DFT results

Formula, Symmetry, System, Theory, Remark, Harmonic mean of the directional hole effective masses [m_e]
Mg3P2O8, #64, on the lattice of Mg3V2O8, r²SCAN, doubtful, 2.993
Al2GaInCu4S8, #38, +2% uniaxial strain along [100], GLLB-SC, -, 0.585